First-principles data

* Nb2CAs MAX phase in P63/mmc, N substituting for C, 25% N: AM05 density of states N(E) averaged over approximately E_F ± 0.4 eV 0.393 states/eV per atom
* SrPtSb in P-6m2, with +0.75% equibiaxial strain parallel to (0001) in the ordered crystal's frame: GGA-PBEsol density of states N(E) averaged over approximately E_F ± 0.4 eV 0.477 states/eV per atom